Simulation summary

Q: What does HSE06 hybrid DFT give for the (110) facet of Sc8FeCu2 (C2/m) (film thickness 8.9 Å)?
A: The theoretical band gap is 0.00 eV.